Compound  System  Theory  Remark  Result
bare θ-TaN(0001), ending in Ta  surface Ta atom (bonded to H and 3 N, and to C of the adsorbate; level with the adsorbate-free surface's top heavy atom; one of 2 alike) beside reacted EtSH (split into C2H5 (on Ta), S (on Ta) and H (on Ta)), coverage 1.12 per nm²  PBEsol ΔSCF on r2SCAN+rVV10 geometries  its lab check passed, but had no case like this; the surface is metastable, as it has a lower form; other products may be lower  Ta 4f7/2 CLS relative to the substrate component -0.76 eV
hydroxylated α-Al2O3(0001), with 15.3 bridging OH per nm²  Ta atom (bonded to 4 N, and to O of the surface) of intact adsorbed Ta(NtBu)(NMe2)3, coverage 0.73 per nm²  HSE06 ΔSCF on r2SCAN+rVV10 geometries  not checked against measurements; less sure for a transition metal in a compound  core-level Ta 4f7/2 binding-energy shift (relative to Ta bonded to 4 N in gaseous Ta(NtBu)(NMe2)3) -0.46 eV